With DFT-r2SCAN, we obtain for Sc4Mg3Ru (P4/mmm) an imaginary part of the interband dielectric function at 0.5 eV of 68, an imaginary part of the interband dielectric function at 0.75 eV of 50, an imaginary part of the interband dielectric function at 1 eV of 30, an imaginary part of the interband dielectric function at 1.25 eV of 23, an imaginary part of the interband dielectric function at 1.5 eV of 20 and an imaginary part of the interband dielectric function at 2 eV of 15. With r2SCAN+rVV10, we obtain for 1T'-tantalum(IV) telluride (C2/m) an imaginary part of the interband dielectric function at 0.5 eV of 38, an imaginary part of the interband dielectric function at 0.75 eV of 26, an imaginary part of the interband dielectric function at 1 eV of 16, an imaginary part of the interband dielectric function at 1.25 eV of 11, an imaginary part of the interband dielectric function at 1.5 eV of 10 and an imaginary part of the interband dielectric function at 2 eV of 13. Calculations on FeNi2PtN (P4/mmm) with DFT-r2SCAN yield an imaginary part of the interband dielectric function at 3 eV of 11 and an imaginary part of the interband dielectric function at 5 eV of 9.0. With DFT-r2SCAN, we obtain for CaZrNbIr2 (I-4m2) an imaginary part of the interband dielectric function at 0.5 eV of 46, an imaginary part of the interband dielectric function at 0.75 eV of 35, an imaginary part of the interband dielectric function at 1 eV of 30, an imaginary part of the interband dielectric function at 1.25 eV of 17, an imaginary part of the interband dielectric function at 1.5 eV of 14 and an imaginary part of the interband dielectric function at 2 eV of 11. With DFT-r2SCAN, we obtain for La2ScHfPt2 (Ibam) an imaginary part of the interband dielectric function at 0.5 eV of 42, an imaginary part of the interband dielectric function at 0.75 eV of 19, an imaginary part of the interband dielectric function at 1 eV of 12, an imaginary part of the interband dielectric function at 1.25 eV of 14, an imaginary part of the interband dielectric function at 1.5 eV of 18 and an imaginary part of the interband dielectric function at 2 eV of 19. Calculations on Ti4InC2Te (P-6m2) with DFT-r2SCAN yield an imaginary part of the interband dielectric function at 0.5 eV of 60, an imaginary part of the interband dielectric function at 0.75 eV of 44, an imaginary part of the interband dielectric function at 1 eV of 34, an imaginary part of the interband dielectric function at 1.25 eV of 25, an imaginary part of the interband dielectric function at 1.5 eV of 21 and an imaginary part of the interband dielectric function at 2 eV of 18. Calculations on SrMgSb2 (I4/mmm) with r2SCAN+rVV10 yield an imaginary part of the interband dielectric function at 3 eV of 12 and an imaginary part of the interband dielectric function at 5 eV of 8.8. Calculations on Hf2Rh3Ir3 (Pmmm) with DFT-r2SCAN yield an imaginary part of the interband dielectric function at 0.5 eV of 38, an imaginary part of the interband dielectric function at 0.75 eV of 37, an imaginary part of the interband dielectric function at 1 eV of 43, an imaginary part of the interband dielectric function at 1.25 eV of 43, an imaginary part of the interband dielectric function at 1.5 eV of 30 and an imaginary part of the interband dielectric function at 2 eV of 21. Calculations on Fe3ZnAl4 (P4/mmm) with DFT-r2SCAN yield an imaginary part of the interband dielectric function at 3 eV of 20 and an imaginary part of the interband dielectric function at 5 eV of 13. With DFT-r2SCAN, we obtain for Ca2Cu4Al5 (Fmmm) an imaginary part of the interband dielectric function at 0.5 eV of 81, an imaginary part of the interband dielectric function at 0.75 eV of 41, an imaginary part of the interband dielectric function at 1 eV of 34, an imaginary part of the interband dielectric function at 1.25 eV of 29, an imaginary part of the interband dielectric function at 1.5 eV of 29 and an imaginary part of the interband dielectric function at 2 eV of 19. Calculations on MgTa2Co2 (P4/mbm) with DFT-r2SCAN yield an imaginary part of the interband dielectric function at 3 eV of 22 and an imaginary part of the interband dielectric function at 5 eV of 11. Calculations on MgV4Ir5 (P4/mmm) with DFT-r2SCAN yield an imaginary part of the interband dielectric function at 3 eV of 26 and an imaginary part of the interband dielectric function at 5 eV of 11.